DFT results

ordered W<sub>0.5</sub>Mo<sub>0.5</sub>GeSi (space group P4mm, tetragonal) was studied in DFT-PBEsol, where its bulk modulus equals 206 GPa.